Computed values

With r2SCAN ΔSCF, we obtain for an O atom (neighbours Ga at 1.83 Å (which has 4 O), Ga at 1.93 Å (4 O), Ga at 2.02 Å (5 O); 2.38 Å from the defect) at an O vacancy (charge 0; the missing O was bonded to 4 Ga; nearest metals Ga at 1.4 Å, Ga at 2.0 Å, Ga at 2.1 Å, Ga at 2.2 Å and Ga at 3.4 Å) in amorphous Ga₂O₃ (remark: not checked against measurements; a learned potential made the glass) an O 1s core-level binding energy shift relative to the O average in the defect-free film of 0.11 eV.